crystal & symmetry & theory & result \\
\hline
BaIn(AsO$_{4}$)$_{2}$ & C2/m & r2SCAN & avg. Bader vol. (Ba) 25.6 Å^3; avg. Bader vol. (In) 11.3 Å^3; avg. Bader vol. (As) 8.1 Å^3; avg. Bader vol. (O) 16.5 Å^3 \\
Hf$_{3}$Ti$_{2}$Ge$_{3}$ & P6$_{3}$/mcm & r2SCAN & avg. Bader vol. (Hf) 16.8 Å^3; avg. Bader vol. (Ti) 11.2 Å^3; avg. Bader vol. (Ge) 22.7 Å^3 \\
GeTaS3 & Pnma & r2SCAN+rVV10 & avg. Bader vol. (Ge) 20.7 Å^3; avg. Bader vol. (Ta) 12.4 Å^3; avg. Bader vol. (S) 26.6 Å^3 \\
Ac(SeO$_{4}$)Cl & C2/m & r2SCAN & avg. Bader vol. (Ac) 22.2 Å^3; avg. Bader vol. (Se) 8.3 Å^3; avg. Bader vol. (Cl) 33.2 Å^3; avg. Bader vol. (O) 17.2 Å^3 \\
TlCoTiS$_{3}$ & P2$_{1}$/m & r2SCAN & avg. Bader vol. (Tl) 29.6 Å^3; avg. Bader vol. (Co) 11.8 Å^3; avg. Bader vol. (Ti) 9.0 Å^3; avg. Bader vol. (S) 24.6 Å^3 \\
Cs2FeCl5 & P21/c & r2SCAN+U+rVV10 & avg. Bader vol. (Cs) 38.5 Å^3; avg. Bader vol. (Fe) 11.1 Å^3; avg. Bader vol. (Cl) 35.2 Å^3 \\
LiBa2AgO4 & P4/mmm & r2SCAN & avg. Bader vol. (Li) 4.0 Å^3; avg. Bader vol. (Ag) 16.4 Å^3; avg. Bader vol. (Ba) 23.3 Å^3; avg. Bader vol. (O) 15.2 Å^3 \\
La$_{2}$Mg$_{6}$Sn$_{3}$ & P$\bar{6}$2m & r2SCAN & avg. Bader vol. (La) 27.0 Å^3; avg. Bader vol. (Mg) 10.5 Å^3; avg. Bader vol. (Sn) 51.4 Å^3 \\